Simulation summary

| Formula | Symmetry | Theory | Remark | net magnetization [μB per atom] |
|---|---|---|---|---|
| Yb$_{2}$Ni$_{7}$ | R$\bar{3}$m | DFT-r2SCAN | the magnetic order is undecided | 0.36 |
| HfZrSe$_{2}$S$_{2}$ | P3m1 | r2SCAN+rVV10 | - | 0.00 |
| LuTaO$_{4}$ (lutetium tantalate) | Pnna | r2SCANh | - | 0.00 |
| AgNiFeF$_{6}$ | P4$_{2}$nm | r2SCAN+U | - | 0.33 |
| CaNiC$_{2}$ | Amm2 | DFT-PBE | - | 0.00 |
| Ag2PtCl6 | P-31m | DFT-PBE | - | 0.00 |
| RbAg | Pm$\bar{3}$m | DFT-r2SCAN | - | 0.00 |
| Ra$_{2}$P$_{2}$PoS$_{5}$ | P$\bar{1}$ | r2SCAN+D4 | - | 0.00 |
| PaRh2Ga | P6_3/mmc, #194 | DFT-r2SCAN | - | 0.00 |
| RbFe2Cl2F5 | P21/m | r2SCAN+rVV10 | - | 0.00 |
| AlB$_{3}$O$_{6}$ (aluminum metaborate) | C2 | DFT-HSE06 | - | 0.00 |
| SrSi$_{2}$S$_{5}$ | Fd$\bar{3}$m | DFT-r2SCAN | - | 0.00 |
| LiNi3Si | R3m | DFT (LDA) | - | 0.00 |
| ZrTa$_{2}$O$_{6}$ | P4$_{2}$/mnm | DFT-r2SCAN | - | 0.00 |
| LiNbMoO6 | P-4 | DFT-r2SCAN | - | 0.00 |
| Ti2FeCu3Al2 | Pn-3m | DFT-r2SCAN | - | 0.00 |
| Th$_{2}$WN$_{3}$ | Immm | DFT-r2SCAN | - | 0.00 |
| V$_{2}$Pt | Cmcm | DFT-PBE | - | 0.00 |
| As$_{2}$O$_{3}$ (arsenic trioxide) | Cc | r2SCAN+D4 | - | 0.00 |
| GaWCl$_{6}$ | Pm | r2SCAN+D4 | - | 0.00 |
| BaTe$_{2}$O$_{6}$ | Cmcm | DFT-r2SCAN | - | 0.00 |
| Ra$_{2}$MnCl$_{6}$ | Fm$\bar{3}$m | r2SCAN+U | - | 0.00 |
| Bi2ThO4F2 | C2/m | DFT-r2SCAN | - | 0.00 |
| SrAlSnH | P4/nmm | DFT-r2SCAN | - | 0.00 |
| IrTcCl$_{6}$ | P$\bar{3}$1m | r2SCAN+rVV10 | - | 0.00 |
| Li$_{3}$MnFe$_{2}$O$_{6}$ | C2/m | r2SCAN+U | - | 0.00 |
| Li$_{7}$Mn$_{2}$Sn$_{4}$O$_{14}$ | C2 | r2SCAN+U | - | 0.00 |
| Rh$_{5}$B | Cmcm | DFT-r2SCAN | - | 0.08 |
| In2TiCl6 | Fm-3m | HSEsol | - | 0.00 |
| Pu$_{5}$Ru$_{3}$ | I4/mcm | DFT-PBE | - | 3.16 |
| Pb2HfGeO6 | Fm-3m | DFT-r2SCAN | - | 0.00 |
| Mn$_{2}$CrGa | Fm$\bar{3}$m | DFT-PBEsol | - | 0.26 |